Computed values

| compound | symmetry | method | remark | result |
|---|---|---|---|---|
| Pb3Zn3Sb2WO14 | #150 | GGA-PBE | - | volume 16 Å³ per atom |
| BaIrAgIn2 | #107 | GGA-PBE | - | N(E) within ~0.2 eV of E_F 0.577 states/eV per atom |
| Li4SrSe2Br2 | P4/mmm | PET-MAD-S 1.6 (machine-learned potential) | - | shear modulus (VRH average) 12.11 GPa; Young's modulus (Voigt–Reuss–Hill average) 31.31 GPa; elastic tensor component C11 46.19 GPa; elastic tensor component C12 16.53 GPa; elastic tensor component C13 15.61 GPa; elastic tensor component C33 39.42 GPa |
| Cs2BaPbBr6 | #123 | GGA-PBE | - | mass per unit volume 3.831 g/cc; mean nearest-neighbour distance 3.284 Å; lattice constant a 6.185 Å; cell parameter along the c axis 12.35 Å; average nearest-neighbor distance at the 2-coordinate Br site 3.091 Å |
| Co2PdPtCu4 | #99 | DFT-LDA | doubtful: it includes the strain energy of another functional's geometry | ΔH_f 0.1 eV per atom |
| BaAl2SnO6 | #155 | GGA-PBEsol | doubtful: the gap is so narrow that the bands may be inverted | electron effective mass 0.18 m_e |
| HgPdSi2 | #63 | PET-OMat-S (machine-learned potential) | - | shear modulus (VRH average) 9.32 GPa; Young's modulus (Voigt–Reuss–Hill average) 27.00 GPa; ν_H 0.448; polycrystalline P-wave velocity 3.431 km/s; polycrystalline transverse sound velocity 1.051 km/s; Debye temperature (elastic) 136.4 K |
| Nb2RuCo | #123 | GGA-PBEsol | not the ground state; doubtful | magnetic moment per atom 0.4 Bohr magnetons per atom |